[LAK on r2SCAN geometries] amorphous InGaO_x (In/Ga = 1/5), In atom (with a share of the trapped electrons; neighbours O at 2.14, 2.17, 2.21 and 2.22 Å; nearest metal Ga at 2.75 Å; 3.59 Å from the defect) at an O vacancy holding one H (charge -1; as H on metal; the missing O was bonded to 1 In and 2 Ga; nearest metals In at 1.9 Å, Ga at 2.0 Å, Ga at 2.8 Å, Ga at 3.5 Å and Ga at 3.6 Å) (remark: such values missed their lab check, which had only other elements; a learned potential made the glass; it may ionize in a larger cell; metals trap two of the electrons, and in HSE06 such forms are almost never as stable as charge +1): ¹¹⁵In nuclear quadrupole coupling constant (C_Q) = -311 MHz, EFG tensor asymmetry = 0.79
[r2SCAN+rVV10] Al(111) (clean surface), C atom (in CH3; bonded to 3 H, and to Al of the surface) of the adsorbed product of the step Pt(MeCp)Me3 → Pt(MeCp)Me2* + Me*, coverage 0.91 per nm² (remark: the product may have lower forms): bond length d(C-H) = 1.09 Å, carbon–aluminum bond distance to the surface = 2.01 Å, Δz above the uppermost heavy atom of the adsorbate-free surface = 2.5 Å
[r²SCAN] TaN (space group P-6m2), cleavage through a sheet of S on N sites in the (10-10) plane, WC-type structure, 2.95 S per nm² or 1 per 4 primitive cells of the plane, neutral cell, cut between atomic planes 1.70 Å apart, with N outermost on one side and Ta on the other (remark: not checked against measurements; r2SCAN probably overstates the clean faces' magnetism; the clean faces are a reconstruction, which may need heat to form): change in relaxed work of separation per S atom (bulk-to-surface segregation energy, negative if embrittling) = -3.63 eV, change in relaxed work of separation ΔW_sep/W_sep,0 relative to the pure crystal = -41.2 %, relaxed cleavage energy (sum over both faces) = 2.45 J/m²
[RPBE//r2SCAN+rVV10] a-Si₃N₄ (NH₂ areal density = 4.3 nm⁻², NH areal density = 4.3 nm⁻²), etch step (*N)2(*NH)Si(NH2) + HF(g) + H2O(g) → (*N)2(*NH)SiF + H2O(g) + NH3(g) (HF replacing NH2, with H2O as the proton's relay), at the Si that starts bonded to N at 1.71, N at 1.71, N at 1.81 and N at 1.85 Å, whose 1.71 Å bond breaks, 1.16 nm² cell (remark: not checked against measurements; its edge-sharing tetrahedra may be unusually reactive; one patch of a glass that a learned potential made; one site of one small amorphous model; the surface is metastable, as it has a lower form): energy of the separated products relative to the separated reactants = -1.11 eV, final-state energy relative to the separated reactants (products still adsorbed) = -1.43 eV, total desorption energy of the two gaseous products = 0.32 eV
[r2SCAN ΔSCF on r2SCAN+rVV10 geometries] α-cristobalite SiO2(101) with 4.9 single silanols per nm², N atom (in C7H10HfN; bonded to 2 C and Hf; accepting an H bond from O) of the adsorbed product of the step O-Hf(C5H5)(NMe2)2* → O-Hf(C5H5)(NMeCH2)* + HNMe2 (earlier: HfCp(NMe2)3 binds at O-H and loses NMe2 as HNMe2), coverage 0.61 per nm² (remark: not checked against measurements; the product may have lower forms): N 1s binding-energy shift relative to gas-phase HfCp(NMe2)3 (N bonded to 2 C and Hf), averaged over 3 atoms of this kind = -0.13 eV, initial-state N 1s binding energy shift vs. N bonded to 2 C and Hf in gas-phase HfCp(NMe2)3, mean of 3 such atoms = 0.43 eV, ΔBE_FS(N 1s) vs. N bonded to 2 C and Hf in gas-phase CpHf(NMe2)3, averaged over 3 such atoms = -0.56 eV
[HISS] a Si vacancy with added H near the interface of SiO2 on the polar faces of 4H-SiC, 0.7 Å into the 4H-SiC from interface 1, the Si face, (0001), of 4H-SiC against SiO2 (remark: one site in one model; the same calculation in HSE06 missed its lab check): thermodynamic transition level ε(-2/-3) relative to the 4H-SiC valence band maximum = 3.16 eV
[HSE06] In on P's site near the interface of pseudomorphic In0.5Ga0.5As on InP(001), 8.1 Å into the InP from interface 1, at a site bonded to 4 In (remark: one site in one model; this method missed its lab check): trap energy ET − EV for the 0/-1 transition, with respect to the InP valence band = 0.93 eV, Ec − E(0/-1), InP = 0.39 eV
[r²SCAN] one excess W atom in amorphous carbon hydrogenated to 36 at.% H, charge +1, mean over cells' lowest sites (remark: the glass is a bond-switching model): W Bader charge = 1.51 e, M_tot = 1 μB
[r²SCAN] an extra Ar atom in amorphous Ta2N, mean over cells (remark: not checked against measurements; the glass itself settled at a site, which makes this unsure; a most stable site has a host atom moved to another place, and a lower one may have been missed; a site's energy may be too low, if the glass itself settled; a learned potential made the glass): zero-point correction to the solution energy at the most stable site (from Ar gas) = 0.04 eV
[harmonic transition-state theory on rev-vdW-DF2] reaction SiH4* → SiH3* + H* on Si-terminated C54-TiSi2(111) precovered with 3.9 (Cp) per nm², 1.82 nm² cell (remark: this method missed its lab check on clean surfaces' barriers; the layer has a lower arrangement that the search missed; the saddle has no imaginary mode on a rigid slab; the barrier may be too low, as DFT didn't follow the whole path): log10 of the forward rate constant in s⁻¹ at 200 °C = 2.9, log10 of the forward rate constant in s⁻¹ at 300 °C = 4.1, log10 of the forward rate constant in s⁻¹ at 400 °C = 4.9, log10(sr) at 300 °C, with sr the reactive sticking coefficient without blocking by the layer = -7.7
[r²SCAN] bixbyite In2O3 (space group Ia-3), N on O's site next to interstitial H, net spin 1 μB at charge +3 and 0 μB at charge +2, in a metastable form at charge +3 (remark: it has rearranged away from the named sites; one charge is never the lowest (negative U); the pair isn't bound at some charges; one charge would lose its carrier to a band; such values missed their lab check): lattice relaxation energy in charge state +2, starting from the relaxed structure of charge state +3 = 1.21 eV
[PBEsol ΔSCF on r2SCAN+rVV10 geometries] (2×2) phase of fcc-site O on Ir(111) at 1/4 ML coverage, O atom (in Cl3MoO; bonded to Mo, and to Ir of the surface) of reacted MoOCl4 (split into Cl3MoO (on Ir and O) and Cl (on Ir)), coverage 0.98 per nm² (remark: its lab check passed, but had no case like this; other products may be lower): O 1s core-level binding energy relative to EF (calibrated against one experimental peak) = 530.56 eV
[harmonic transition-state theory on RPBE//rev-vdW-DF2] the reaction AlCl3* → AlCl2* + Cl* on Al-terminated θ-CuAl2(001) precovered with 2.2 acac per nm², 1.83 nm² cell, acac: acetylacetonate (remark: the saddle has no imaginary mode on a rigid slab; the surface itself rearranges; counts from the reactant's rearranged layer; the top may be too high, as its layer is in a higher form than the reactant's; may be too fast, as any rise to the separated fragments isn't counted): log10(sr) at 300 °C, with sr the reactive sticking coefficient without blocking by the layer = -5.6
[RPBE on rescaled r2SCAN geometries] an extra Cl atom in amorphous W2N, in one cell, at the most stable site, with nearby atoms W 2.37, W 2.46, W 2.60, W 2.69 Å away, without zero-point energy (remark: not checked against measurements; a most stable site has a host atom moved to another place, and a lower one may have been missed; a learned potential made the glass): ΔE_sol per atom from Cl₂(g) at the lowest-energy site = 0.93 eV
[RPBE on rescaled r2SCAN geometries] Cu₃Al (space group Pmmn, no. 59), freestanding 0.63-nm-diameter nanowire oriented along the [100] direction, with the a axis shorter than b, 11 atoms per repeat, as Al3Cu8, 300 K, current along the wire (remark: not checked against measurements): Sharvin conductance at a Fermi-level offset of -0.2 eV = 4.16 G₀, Sharvin conductance at a Fermi-level offset of -0.1 eV = 4.02 G₀, Sharvin conductance at a Fermi-level offset of +0.1 eV = 4.90 G₀, Sharvin conductance at a Fermi-level offset of +0.2 eV = 4.65 G₀
[r2SCAN ΔSCF on HSE06 geometries] amorphous Al2O3 on amorphous InGa3Zn2O8, Ga atom (bonded to 4 O at 1.85 to 1.92 Å and 1 H at 1.95 Å; bonded to the added H; 1.0 Å into the amorphous InGa3Zn2O8 from the interface) at an O vacancy with added 2 H (charge +2; 0.1 Å into the amorphous Al2O3 from the interface) in a stack (remark: atoms' shifts narrowly missed their lab check; one small model of the interface; includes a wider rearrangement of the stack): ΔEB(Ga 2p) relative to the same atom in the defect-free system = 0.18 eV
[r2SCAN on HSE06 geometries] hafnon (HfSiO₄), nitrogen–silicon complex (N_O–Si_Hf), charge 0, spin 1/2, about Cs symmetry, nucleus: O with 1 Si at 1.63 Å and 2 Hf at 2.11 to 2.27 Å, 2.92 Å from the atom with the most spin, mean of 2 alike: Voronoi spin population of the atom = 0.016 electrons
[r2SCAN+rVV10] zinc-blende CdTe, chromium substitutional on cadmium: shortest Cr–Te bond length, q = +1 = 2.68 Å, off-center displacement of Cr (charge state +1) = 0.04 Å, shortest Cr–Te bond length, q = 0 = 2.71 Å, off-center displacement of Cr (charge state 0) = 0.03 Å
[LAK on r2SCAN geometries] amorphous In-Ga-Zn oxide (In:Ga:Zn = 1:1:4), O atom (bonded to 2 In and 1 Ga; 3.22 Å from the defect) at an O vacancy (charge 0; the missing O was bonded to 1 In and 3 Zn; nearest metals Zn at 1.5 Å, Zn at 1.6 Å, Zn at 1.6 Å, In at 2.4 Å and Zn at 3.6 Å) (remark: such values missed their lab check; a learned potential made the glass): ¹⁷O quadrupolar coupling constant C_Q = 3.70 MHz
[DD-PBE0 + transition-state theory with r2SCAN prefactors] H_i in a-In-Ga-Zn-O (In:Ga:Zn = 10:1:1), mean over samples (remark: a learned potential made the glass; the activation energy is too high, to judge by measurements): log10 of the defect diffusion coefficient in cm²/s for charge state +1 at 100 °C = -19.4, log10 of the defect diffusion coefficient in cm²/s for charge state +1 at 200 °C = -15.6, log10 of the defect diffusion coefficient in cm²/s for charge state +1 at 300 °C = -13.1
[RPBE] Zn at the Σ3 (112)[1-10] symmetric tilt grain boundary of bcc W, one solute atom per 0.74 nm² (remark: only its sign in r2SCAN was checked against measurements): change in Griffith work of interfacial separation per solute atom (Rice-Wang, negative if embrittling), solute at the energetically preferred site on either fracture surface = -1.52 eV
[ωB97M-V//ωB97X-D3(BJ)] gaseous Fe(CO)3(thf), name: tricarbonyl(tetrahydrofuran)iron (remark: spin-contaminated): E(anion//anion) − E(anion//neutral) = -0.49 eV
[DD-RSH-CAM] cubic SrTiO₃ (space group Pm-3m, no. 221), phosphorus substitutional on oxygen (remark: this charge state isn't settled): shortest P–O bond length, q = +7 = 1.52 Å, off-center displacement of P (charge state +7) = 1.05 Å
[HSE06 on r2SCAN+rVV10 geometries] beryllium- and zirconium-codoped wurtzite GaN, with 4.17% and 4.17% of cation sites occupied, respectively, stress-free, one quasi-random Ga44Be2Zr2N48 cell, uniform polarization reversal through the layered hexagonal structure (remark: not checked against measurements): polarization reversal barrier = 427.7 meV per formula unit
[RPBE//rev-vdW-DF2] Al(CH₃)₂Cl₂* + RuCl(CO)₃* -> Ru(CH₃)Cl(CO)₃* + Al(CH₃)Cl₂* on Al/Ru-terminated RuAl (110) (remark: this method puts whole depositions too far uphill; a bond is so stretched that an adsorbate may be little more than its pieces): reaction energy with each species adsorbed separately = -0.63 eV
[r2SCAN+rVV10] In-doped polar orthorhombic HfO₂ (Pca2₁) with In on 6.25% of cation sites and charge-compensating vacancies on 1.56% of O sites, clamped to the polar phase's (001) plane at +2% biaxial strain, in its own lowest orientation, one quasi-random Hf30In2O63 cell: mean Bader charge on In atoms = 2.00 e, mean Bader charge on Hf atoms = 2.73 e, mean Bader charge on O atoms = -1.36 e
[r2SCAN with HSE06 band edges] Pb2ZrTiO6 (space group R3m), Rh on Ti's site: ZPL energy for electron capture by the 0 charge state = 2.62 eV, dFC (electron capture, initial charge state 0) = 0.60 eV, mean phonon energy ħω for electron capture at q = 0 = 72 meV, Huang–Rhys factor S (lower bound, electron capture, q = 0) = 8.3, classical electron capture barrier ΔEb (initial charge 0) = 1.72 eV, PL band width W(300 K) for electron capture by the 0 state = 0.52 eV
[PBE0-D3(BJ)//ωB97X-D3(BJ)] gas-phase dissociative ionization e⁻ + CoH(cod) → Co(cod) + H⁺ + 2 e⁻, cod: 1,5-cyclooctadiene (remark: not checked against measurements; a ground state's spin is unsure): reaction threshold energy from thermochemistry at 0 K = 16.25 eV
[PBEsol on r2SCAN geometries] Ag atom occupying an W site in amorphous W₅₀Si₂₀N₃₀, mean over sites (remark: not checked against measurements; a learned potential made the glass; only 1 site gave a value; sites were chosen for an easy hop of the host's atom): Eb(solute–V_W), neighbouring pair, positive for attraction = 0.58 eV, difference in vacancy-mediated diffusion activation energy from W self-diffusion, taken as barrier difference less vacancy binding energy = -2.24 eV
[r2SCAN with a full core hole] amorphous oxide with a metal composition of In:Ga:Zn = 2:1:2, hydroxyl's O at interstitial H (charge +1) (remark: such values missed their lab check; a learned potential made the glass; some sites aren't minima in HSE06; some sites include a lasting rearrangement of the glass): mean O K-edge onset energy of the 6 sites coordinated by 2 In and 1 Zn (at a cross section of 0.25 Mb, 1 eV broadening, aligned to the experimental ZnO peak) = 533.29 eV, mean O K-edge onset energy of the 4 sites coordinated by 1 In and 1 Zn (at a cross section of 0.25 Mb, 1 eV broadening, aligned to the experimental ZnO peak) = 533.34 eV, mean O K-edge onset energy of the 4 sites coordinated by 1 In and 2 Zn (at a cross section of 0.25 Mb, 1 eV broadening, aligned to the experimental ZnO peak) = 533.62 eV, E_centroid (O K-edge XAS, 528–548 eV, 1 eV broadening, calibrated to expt. ZnO peak, avg. of 28 sites) = 539.42 eV, lowest of 28 site-resolved oxygen K-edge absorption centroids (taken from 528 to 548 eV, spectra broadened by 1 eV and calibrated to the experimental ZnO peak) = 538.82 eV, spectral centre of mass of the O K-edge absorption (528 to 548 eV, 1 eV smearing, calibrated using the measured peak of ZnO, maximum among 28 sites) = 539.94 eV
[HSE06-D3(BJ)//r2SCAN+rVV10] fluorinated bixbyite Y₂O₃(111), F areal density 3.1 × 10¹⁴ cm⁻², reaction Y* + 3 F* + 2 CH3OH(g) → Y vacancy + YF(OCH3)2(g) + 2 HF(g) at a top Y atom (originally bonded to 3 O and 3 F), 1.94 nm² cell (remark: r2SCAN+rVV10 missed its lab check on which materials etch): overall reaction energy, normalised to the number of atoms removed = 9.62 eV
[HSE06 on r2SCAN geometries] F-43m GaAs with [Hg_Ga] = 1.4×10²¹ cm⁻³ (6.25% of Ga sites), periodic array of neutral dopants, at the undoped r2SCAN lattice, no spin-orbit coupling (remark: not checked against measurements): CBM-referenced L-valley energy of the dopant-free host = 0.414 eV, doping-induced shift of the L valley relative to the conduction band edge = 0.022 eV